Calculated properties

compound & space group & system & theory & remark & result \\
\hline
pre-reaction adduct of V(N(CH$_{3}$)$_{2}$)4 and CH$_{3}$OH on the gas-phase protolysis path yielding V(N(CH$_{3}$)$_{2}$)3(CH$_{3}$O) + HN(CH$_{3}$)$_{2}$ & - & multiplicity = 2 & PBE0-D3(BJ)//ωB97X-D3(BJ) & not checked against measurements & enthalpy at 298 K relative to the separated reactants -26.0 kJ/mol \\
clean Ag(111) & - & ordered monolayer of the carboxylic acid C12H25NO2 (R-COOH → RCOO* + ½ H2, R = 11-aminoundecyl), 5.56 molecules per square nanometre, with 2 in the computational cell & optB88-vdW on rev-vdW-DF2 geometries & not checked against measurements & reaction energy per molecule (from the uncoated surface and the gas, negative if favourable) -1.83 eV \\
GaN & P63mc & Y on Ga's site at the threading edge (a-type) dislocation, Burgers vector 1/3⟨11-20⟩, line along [0001], glide plane (1-100), core structure: 5/7 ring, one defect per 10.4 Å of line & r2SCAN & - & distance from Y to its nearest atom (at the core, charge 0) 2.23 Å; Löwdin charge of Y (at the core, charge 0) 1.19 e; distance of its best site from the core's centre (charge 0) 3.6 Å; excess Voronoi volume of its best site in the clean core (charge 0) 14.3 % \\
a free-standing (101) film of 8 cation layers cut from polar orthorhombic (Pca21) Hf0.5Zr0.5O2 & - & polar axis c, Hf and Zr in alternate planes, with 3 × (O added as a peroxide) on each face per 37 Å² cell & r2SCAN+rVV10 & not checked against measurements; includes the effect of the field from its faces' net charge; the bare film is only metastable & energy change from the bare film (per O added as a peroxide, taking up O2, negative if favorable) 0.192 eV \\
hexagonal La$_{2}$O$_{3}$ & - & Mg-for-La substitution & r2SCAN with HSE06 band edges & r2SCAN misplaces the host's 4f levels; the host's gap may be too narrow; the carriers probably lie mostly on the host's atoms; this method missed its lab check & transition level above valence band (+1/-1) 1.20 eV; transition level below conduction band (+1/-1) 4.08 eV \\
amorphous Si$_{2}$N$_{2}$O with surface concentrations [NH$_{2}$] = 1.7 nm⁻², [OH] = 3.4 nm⁻² and [NH] = 3.4 nm⁻² & - & etch step (*NH)2(*O)Si(OH) + HF(g) → (*NH)2SiF(OH) + *OH (HF breaking the Si-O back bond), fourfold-coordinated Si, initially 1.62/1.66 Å from its O neighbors and 1.70/1.73 Å from its N neighbors, 1.66 Å bond dissociates, 1.18 nm² simulation cell & RPBE//r2SCAN+rVV10 & not checked against measurements; one patch of a glass that a learned potential made; one site of one small amorphous model; the product has a lower form; the surface is metastable, as it has a lower form & reaction energy (from the separated reactants to the product, at the best site found) -0.52 eV \\
ferroelectric orthorhombic HfO$_{2}$ & - & Ti–Al defect pair (Ti$_{Hf}$–Al$_{Hf}$), charge 0, spin 1/2, about C1 symmetry, nucleus: Hf with 7 O at 2.02 to 2.26 Å, 2.23 Å from the atom with the most spin & DD-PBE0 on HSE06 geometries & a lower, rearranged state exists; the electron may be partly the host's own; the isotropic part lacks core polarization & isotropic ¹⁷⁷Hf hyperfine coupling a -10.2 MHz; axial ¹⁷⁷Hf hyperfine coupling b (A∥ = a + 2b) -0.31 MHz \\
aqueous [Ce(C10H12N2O8)(H2O)2] & - & distorted dodecahedral, singlet, ligand bound by 2 amine N and 4 carboxyl O; ligand, in any protonation state: ethylenediaminetetraacetate & B3LYP-D4/C-PCM with no outer waters & - & O-H bond length of the most positive H 0.971 Å; zero-point energy 746.5 kJ/mol; coordination number of Ce 8 \\
β-Si$_{3}$N$_{4}$(0001) (NH$_{2}$: 6.0 nm⁻², NH: 6.0 nm⁻²) & - & etch step (*N)2(*NH)SiCl + HCl(g) → (*N)(*NH)SiCl2 + *NH (HCl breaking the Si-N back bond (to *N)), computational cell spanning 1.50 nm² in the surface plane & HSE06-D3(BJ)//r2SCAN+rVV10 with a ωB97M-V cluster correction & r2SCAN+rVV10 missed its lab check on barriers; a higher saddle may lie on the way; the saddle covers only part of the step & transition-state energy (relative to the separated reactants) 2.11 eV; reverse barrier (from an intermediate) 0.23 eV \\
theta-Al$_{2}$O$_{3}$ & - & migration of the Ga interstitial, path: the lowest for long-range travel along one line, charge +3 & HSE06 & a rival form or path lies close; not checked against measurements & migration volume (positive if pressure raises the barrier) -0.7 Å³; slope of the migration barrier with tensile biaxial strain in the (001) plane -42 meV/%; slope of the migration barrier with tensile strain under uniaxial stress along [100] 17 meV/% \\
dried amorphous SiO$_{2}$ substrate with exposed, strained silicon sites and 1.4 × 10¹⁴ free OH groups per cm² & - & C atom (bonded to H, 2 C and Zr; one of 5 alike) of intact adsorbed ZrCp(NMe2)3, θ = 0.69 nm⁻² & PBEsol ΔSCF on r2SCAN+rVV10 geometries & not checked against measurements; one small patch, and a learned potential made the glass; the surface is metastable, as it has a lower form; partly dissociated, with a bond stretched by over 18%; at best metastable, as a reacted form is lower & core-level C 1s binding-energy shift (relative to C bonded to H, 2 C and Zr in gaseous ZrCp(NMe2)3) 1.29 eV \\
amorphous indium gallium zinc oxide with an atomic ratio of In:Ga:Zn = 10:1:1 & - & O atom (neighbours In at 2.05 Å (which has 5 O), In at 2.07 Å (6 O), In at 2.13 Å (6 O); 3.35 Å from the defect) at an O vacancy holding one H (charge +1; as H on metal; the missing O was bonded to 2 In and 1 Ga; nearest metals Ga at 2.0 Å, In at 2.3 Å, In at 2.7 Å, Zn at 3.7 Å and Ga at 3.8 Å) & LAK ΔSCF on r2SCAN geometries & not checked against measurements; a learned potential made the glass; without the cell's charged background, about 0.2 eV higher per unit of positive charge & core-level O 1s binding-energy shift (relative to its element's mean in the defect-free film) -0.12 eV \\
bare buckled-dimer Si(100)-p(2×2) + H (13.5 nm⁻²) & - & recoil ejection of H from the surface, individual trajectory of hydrogen recoiling perpendicularly outward from the very top of the slab, initial kinetic energy 4.337 eV, 1 H–Si bond to the surface, 0 K, 1.18 nm² cell & r2SCAN molecular dynamics & - & greatest force pulling the H back 2.79 eV/Å; rise of the H at the greatest force 0.89 Å; angle of its flight from the normal (as the H comes clear) 45 degrees; kinetic energy of its lateral motion (as the H comes clear) 0.24 eV; kinetic energy of the slab (as the H comes clear) 0.05 eV; largest displacement in the slab (as the H comes clear) 0.09 Å \\
bixbyite O$_{3}$Y$_{2}$ & - & Fe-for-Y substitution, charge +1, spin 2, on the Y site with 6 O at a mean 2.28 Å, about Ci symmetry, nucleus: O with 1 Fe at 2.24 Å and 3 Y at 2.24 to 2.29 Å, 2.24 Å from the atom with the most spin, mean of 2 alike & HSE06 & - & principal ¹⁷O hyperfine value (smallest in size) -7.62 MHz; principal ¹⁷O hyperfine value (middle in size) -7.89 MHz; principal ¹⁷O hyperfine value (largest in size) -20.6 MHz; core-polarization part of the isotropic ¹⁷O hyperfine coupling 3.79 MHz \\
amorphous indium gallium zinc oxide with an atomic ratio of In:Ga:Zn = 2:1:2 & - & In atom (bonded to 5 O; 2.83 Å from the defect) at interstitial H (charge +1; as a hydroxyl; nearest metals Zn at 2.5 Å, Zn at 2.6 Å, In at 2.8 Å, In at 2.8 Å and In at 3.2 Å) & HSE06 on r2SCAN geometries & such values missed their lab check, which had only other elements; a learned potential made the glass; includes a lasting rearrangement of the glass & quadrupole coupling C_Q of ¹¹⁵In -227 MHz \\
a-InGaO (In:Ga = 1:2) & - & Ga atom (bonded to 4 O; 3.84 Å from the defect) at an O vacancy holding one H (charge +1; as H on metal; the missing O was bonded to 1 In and 2 Ga; nearest metals Ga at 1.8 Å, Ga at 1.9 Å, In at 2.1 Å, Ga at 3.0 Å and Ga at 3.3 Å) & HSE06 on r2SCAN geometries & such values missed their lab check; a learned potential made the glass & quadrupole coupling C_Q of ⁷¹Ga -18.1 MHz \\
hydroxylated cubic bixbyite In$_{2}$O$_{3}$(111) (3.4 bridging OH/nm²) & - & Cl atom (in Cl5Si2; bonded to Si; accepting an H bond from O) of the adsorbed product of the step O-H* + Si2Cl6 → O-Si(SiCl3)Cl2* + HCl (SiCl3 = trichlorosilyl), θ = 0.56 nm⁻² & HSE06 ΔSCF on r2SCAN+rVV10 geometries & its lab check passed, but had no case like this; the product may have lower forms & core-level Cl 2p3/2 binding energy (from the vacuum level of the adsorbate-free surface, calibrated to one measured line) 202.59 eV \\
monoclinic Ga$_{2}$O$_{3}$ & - & Ir-for-Ga substitution, Ga site surrounded by 6 O atoms averaging 2.00 Å away, m$_{tot}$(q = +1) = 1 μB, m$_{tot}$(q = 0) = 0 μB & HSE06 & such values missed their lab check & relaxation energy (charge +1, from the geometry of charge 0) 0.78 eV; Huang Rhys factor (charge +1, from the geometry of charge 0) 13; effective phonon energy (charge +1, along the +1/0 configuration coordinate) 52 meV; relaxation energy (charge 0, from the geometry of charge +1) 0.79 eV; Huang Rhys factor (charge 0, from the geometry of charge +1) 13; effective phonon energy (charge 0, along the +1/0 configuration coordinate) 51 meV \\
gaseous IF2 & - & name: iodine difluoride & binary-encounter-Bethe (BEB) theory on G0W0 levels//ωB97X-D3(BJ) & not checked against measurements & electron energy at the peak of the ionization cross section 90 eV \\
amorphous indium gallium zinc oxide with an atomic ratio of In:Ga:Zn = 2:3:1 & - & O atom (bonded to 2 In and 1 Ga; to 2 In, 1 Ga and 1 Zn without the defect; 3.06 Å from the defect) at an O vacancy (charge +2; the missing O was bonded to 1 In and 2 Ga; nearest metals Ga at 2.2 Å, In at 2.2 Å, Ga at 2.8 Å, Zn at 3.0 Å and In at 3.1 Å) & LAK on r2SCAN geometries & such values missed their lab check; a learned potential made the glass & quadrupole coupling C_Q of ¹⁷O 3.81 MHz \\
monoclinic O$_{2}$Zr & P2$_{1}$/c & Mg–F defect pair (Mg$_{Zr}$–F$_{O}$), charge -1, on the O site with 3 Zr at 2.05 to 2.16 Å, atom: F with 1 Mg at 2.17 Å, 2 Zr at 2.17 to 2.26 Å and 4 O at 2.57 to 2.78 Å, part of the defect & r2SCAN & - & Bader charge of F (ground state) -0.82 e \\
InGaZnO$_{4}$ in the amorphous state & - & O atom (bonded to 2 In and 1 Zn; 2.95 Å from the defect) at an O vacancy with one H 2.3 Å away (charge +1; as H on metal; the missing O was bonded to 1 In, 1 Ga and 2 Zn; the metals nearest to the vacant site are Ga at 2.0 Å, Zn at 2.2 Å, Zn at 2.4 Å, In at 3.0 Å and Ga at 3.1 Å) & HSE06 on r2SCAN geometries & such values missed their lab check; a learned potential made the glass & quadrupole coupling C_Q of ¹⁷O 5.53 MHz \\
clean (2×2)-reconstructed InAs(111)B surface & - & reaction H2O(g) → OH* + H* (dissociative adsorption) at two atoms of one trimer (bare As and bare As), cell cross-section 1.92 nm² parallel to the surface & transition-state theory on RPBE//r2SCAN+rVV10 & r2SCAN+rVV10 missed its lab check on barriers & log10 of the rate of crossing the barrier in s⁻¹ (from the gas at 1 Torr, per free site, 400 °C) -8.5; log10 of the rate of crossing the barrier in s⁻¹ (from the gas at 1 Torr, per free site, 550 °C) -6.5; log10 of the rate of crossing the barrier in s⁻¹ (from the gas at 1 Torr, per free site, 700 °C) -5.0 \\
cubic ordered In$_{0.25}$Al$_{0.75}$As & P$\bar{4}$3m & interstitial Cl atom, atomically ordered alloy & r2SCAN with HSE06 band edges & a lower state may be missing & highest stable charge 1 e; lowest stable charge -1 e \\